DFT results

KMo₂Cl₃F₄ in No. 5 by r²SCAN → atomic volume 19.9 A^3/atom
Ba₃Mn₂O₅ in No. 199 by r2SCAN+U → calculated density 4.79 g/cm3